Crystal & Case & Method & Remark & Bader charge of the attacked Zn [e] & Bader charge of the leaving O [e] & Bader charge of the molecule's O [e] & Bader charge of the transferred H [e] \\
\hline
a-Zn$_{2}$SiO$_{4}$ & reaction Zn-O + CH3OH → Zn-OCH3 + H-O of one molecule with one Zn-O bond, at one 2.05 Å bond picked for a low transition state and for a low product, with the attacked Zn bonded to 4 O, and the leaving O to 1 Si and 2 Zn at angles of 121° and 122° to the bond, with the molecule beside it, before it reacts & r2SCAN+rVV10 & a learned potential made the glass; other bonds change too & 1.37 & -1.48 & -1.20 & 0.65 \\